Computed values

gaseous CrF2, name: chromium difluoride | ωB97X-D3(BJ) | Cr-F distance (center to ligand) 1.780 Å | F-Cr-F angle 137 degrees
gaseous CrF2⁺, quartet, cation of: chromium difluoride | ωB97X-D3(BJ) | Cr-F distance (center to ligand) 1.673 Å | F-Cr-F angle 133 degrees